Within rev-vdW-DF2, Al(C₂H₅)₃(a) → Al(C₂H₅)₂(a) + C₂H₅(a), θ-CuAl₂(001), Al termination (remark: the saddle has no imaginary mode on a rigid slab) is found to have a d(Al–C) at the transition state for the bond being cleaved of 2.55 angstrom, a Bader charge on the adsorbate in the transition state (net) of -0.48 e and a ZPE(TS) − ZPE(reactant state) of 0.01 eV.
Within rev-vdW-DF2, the reaction Al(C2H5)(acac)* → Al(acac)* + C2H5* on Al/Ni-terminated NiAl(110) (acac: acetylacetonate) is found to have a d(Al–C) at the transition state for the bond being cleaved of 2.84 angstrom, a ν_imag of the transition state (magnitude, slab frozen) of 81 1/cm, a Bader charge on the adsorbate in the transition state (net) of 0.40 e and a ZPE(TS) − ZPE(reactant state) of -0.01 eV.
Al(CH₃CH(CH₂)CH₃)* → Al* + CH₃CH(CH₂)CH₃* on Al-terminated Al₃Ta(110) was studied in rev-vdW-DF2, where its d(Al–C) at the transition state for the bond being cleaved equals 2.15 angstrom, its ν_imag of the transition state (magnitude, slab frozen) equals 58 1/cm, its Bader charge on the adsorbate in the transition state (net) equals -0.31 e and its ZPE(TS) − ZPE(reactant state) equals -0.03 eV.
Al(CH₃)₂ClF* → Al(CH₃)ClF* + CH₃* on Al-terminated Al₃Ti(110) was studied in rev-vdW-DF2, where its d(Al–C) at the transition state for the bond being cleaved equals 2.30 angstrom, its ν_imag of the transition state (magnitude, slab frozen) equals 58 1/cm, its Bader charge on the adsorbate in the transition state (net) equals -1.10 e and its ZPE(TS) − ZPE(reactant state) equals 0.00 eV.
Within rev-vdW-DF2, the reaction Al(C2H5)2(Cp)* → Al(C2H5)(Cp)* + C2H5* on Al/Co-terminated CoAl(110) (remark: the program warned about an electronic state) is found to have a d(Al–C) at the transition state for the bond being cleaved of 2.46 angstrom, a ν_imag of the transition state (magnitude, slab frozen) of 88 1/cm, a Bader charge on the adsorbate in the transition state (net) of -0.66 e and a ZPE(TS) − ZPE(reactant state) of -0.03 eV.
the reaction Al(C2H5)2Cl* → Al(C2H5)Cl* + C2H5* on Al/Ir-terminated IrAl(110) was studied in rev-vdW-DF2, where its d(Al–C) at the transition state for the bond being cleaved equals 2.82 angstrom, its ν_imag of the transition state (magnitude, slab frozen) equals 28 1/cm, its Bader charge on the adsorbate in the transition state (net) equals 0.33 e and its ZPE(TS) − ZPE(reactant state) equals -0.01 eV.